4H-SiC [P63mc], Gd on Si's site, 4H polytype, quasi-cubic (k) Si site, charge -1, no free-carrier scattering, 1e20 defects/cm³, averaged over directions by r2SCAN + T-matrix and Boltzmann transport (remark: this method missed its lab check on dopants that give free carriers; the defect's scattering is probably a little low) -> lattice thermal conductivity at 300 K with a boundary scattering length of 20 nm 25.3 W/(m·K), lattice thermal conductivity at 300 K with a boundary scattering length of 100 nm 53.2 W/(m·K), lattice thermal conductivity at 300 K with a boundary scattering length of 1000 nm 80.4 W/(m·K)